{"formula": "trigonal titanium(IV) sulfide", "sg": "P3̄m1, no. 164", "case": "+3% biaxial strain in the (0001) plane", "xc": "PBE+D3(BJ)", "lowest zone-center optical phonon frequency (negative if imaginary) [cm-1]": 137.4}
{"formula": "cubic cupric chloride", "sg": "Fm3̄m, no. 225", "xc": "PET-OMat-S (machine-learned potential)", "remark": "doubtful: it includes the strain energy of another functional's geometry", "energy per atom referenced to the R3̄m structure [meV atom⁻¹]": 395.9}
{"formula": "orthorhombic ordered Mg₀.₄Zn₀.₆O", "sg": "Imm2, no. 44", "case": "-1% biaxial strain in the (010) plane", "xc": "MACE-MPA-0+D3(BJ) (machine-learned potential)", "E_strain [meV atom⁻¹]": 1.638, "mean in-plane normal stress in the tension-positive convention [GPa]": -2.181}
{"formula": "monoclinic AlLuO₈Ta₂", "sg": "P2, no. 3", "xc": "DFT-PBE", "average of the 6 shortest interatomic distances from the Al site [Å]": 1.982}